Crystal  Case  Functional  Remark  Result
the reaction BO* → B* + O* on Ir(211)  -  r²SCAN+rVV10//rev-vdW-DF2  the same calculation in rev-vdW-DF2 missed its lab check; the barrier may be too low, as DFT didn't follow the whole path  ETS − EIS, with the adsorbed reactant as initial state 1.54 eV
decomposition step of surface-bound cyclic CH2CH2CH2CH2CH2 to cyclic CH2CH2CH2CH2CH plus adsorbed H on Al/Ni-terminated NiAl(110)  -  rev-vdW-DF2  this method missed its lab check  ETS − EIS, with the adsorbed reactant as initial state 1.29 eV; ETS relative to the gas-phase reactant 0.90 eV
melt-quenched amorphous InGaZnO4 (quench rate 3 K/ps)  Zn atom (bonded to 5 O; 2.30 Å from the defect) at interstitial H (charge -1; as a hydroxyl; nearest metals Zn at 2.3 Å, Ga at 2.3 Å, In at 2.5 Å, Ga at 2.8 Å and In at 2.8 Å)  r2SCAN  such values missed their lab check; a learned potential made the glass; it may ionize in a larger cell; metals trap two of the electrons, and in HSE06 such forms are almost never as stable as charge +1  ⁶⁷Zn NQCC (C_Q) -25.9 MHz; quadrupolar asymmetry parameter ηQ 0.48
HfO2 (polar orthorhombic, No. 29) doped with La and W on 12.5% and 6.25% of the cation sites respectively  stress-free, one quasi-random Hf26La4W2O64 cell, single domain, axis 1 the long one and 3 along the polarization as counted from fluorite  r²SCAN+rVV10  not checked against measurements  stiffness matrix element C11 288 GPa; stiffness matrix element C22 345 GPa; stiffness matrix element C33 346 GPa; stiffness matrix element C23 128 GPa; stiffness matrix element C13 94 GPa; stiffness matrix element C12 122 GPa
Ti(CH3C(CH2)CH3)I3 adsorbed on Al-terminated Al3Ti(110)  -  RPBE//rev-vdW-DF2  the same calculation in rev-vdW-DF2 missed its lab check; some starts fell apart, so it may be short-lived  formation energy relative to Ti(s), CH4(g), HI(g) and H2(g) 0.04 eV
surface reaction of acac ligands with adsorbed CH3OH to adsorbed Hacac and CH3O on Ru(10-15)  Hacac: acetylacetone (enol), acac: acetylacetonate  harmonic transition-state theory on optB88-vdW//rev-vdW-DF2  the same calculation in rev-vdW-DF2 missed its lab check on barriers; a lower minimum lies just before the saddle  log10 of the site-normalized forward rate constant in s⁻¹ at unit coverages, 200 °C 9.9; log10 of the site-normalized forward rate constant in s⁻¹ at unit coverages, 300 °C 10.3; log10 of the site-normalized forward rate constant in s⁻¹ at unit coverages, 400 °C 10.5
gaseous IrH2⁺  cation of: iridium dihydride  ωB97M-V//ωB97X-D3(BJ)  -  GS spin multiplicity 3
amorphous In-Ga oxide (In:Ga = 1:1)  O atom (neighbours In at 2.11 Å (which has 4 O), In at 2.11 Å (6 O), In at 2.12 Å (6 O); 2.83 Å from the defect) at an O vacancy holding one H (charge -1; as H on metal; the missing O was bonded to 2 In and 1 Ga; nearest metals In at 1.8 Å, In at 2.1 Å, Ga at 2.1 Å, In at 3.7 Å and Ga at 3.7 Å)  r2SCAN  such values missed their lab check; a learned potential made the glass; metals trap two of the electrons, and in HSE06 such forms are almost never as stable as charge +1  ¹⁷O quadrupolar coupling constant C_Q 4.38 MHz; quadrupolar asymmetry parameter ηQ 0.54
the aqueous cleavage of the Si-C bond of Si(OH)3-CH2SiH3 (a cluster model of SiC or SiCO) by acid hydrolysis with H3O⁺  3 further explicit waters, etchant at 1 mol/L, dissociative path  ωB97M-V/SMD//B3LYP-D4  this method missed its lab check; probably too high, as the hydronium must stay beside the bond  Gibbs free energy of the reactant complex relative to the separated reactants at 25 °C 28.9 kJ mol⁻¹; free energy of activation for step 1 (hydrogen transfer) relative to the separate reactants at 25 °C 164.3 kJ mol⁻¹; free energy at 25 °C of the 1st intermediate, before bond scission, taking the separated reactants as zero 141.6 kJ mol⁻¹; G(TS2) − ΣG(isolated reactants) for Si–C bond breaking with H transfer at 25 °C 150.1 kJ mol⁻¹; relative Gibbs free energy of intermediate 2 at 25 °C (bond broken and not replaced, separated reactants = 0) 137.4 kJ mol⁻¹; Gibbs energy of the third intermediate relative to the separated reactants (with the bond broken and nothing in its place, 25 °C) 119.2 kJ/mol
H-terminated Si(110) (one H per surface Si atom)  etch step (*Si)(*SiH)2SiH + H2O(g) → (*Si)(*SiH)2Si(OH) + H2(g) (H2O replacing H), 1.25 nm² cell  HSE06-D3(BJ)//r²SCAN+rVV10 with a ωB97M-V cluster correction  r2SCAN+rVV10 missed its lab check on barriers  E(TS) − E(adsorbed reactants) 1.68 eV; saddle-point energy relative to the separated-reactant asymptote 1.56 eV; ΔE‡_rev (adsorbed products → TS) 2.17 eV; overall energy barrier (largest increase from any state to a subsequent one, including desorption) 1.68 eV
P21/c monoclinic phase of HfO2 with Er dopants at 12.5% of cation sites and charge-neutralizing O vacancies at 3.12% of sites  stress-free, one quasi-random Hf28Er4O62 cell  HSE06 on r²SCAN+rVV10 geometries  not checked against measurements  energy relative to the polar orthorhombic Pca2_1 phase -44.2 meV per formula unit
gaseous As(NHtBu)3  -  PBE0-D3(BJ)  -  electric dipole moment 0.67 D; orbital energy of the HOMO -5.60 eV; calculated H-L gap 5.36 eV; ZPE correction to the electronic energy 1090.7 kJ mol⁻¹; molar entropy under standard conditions of pressure, 298 K 621 J/(mol K); harmonic wavenumber of the strongest infrared band 3118 cm^-1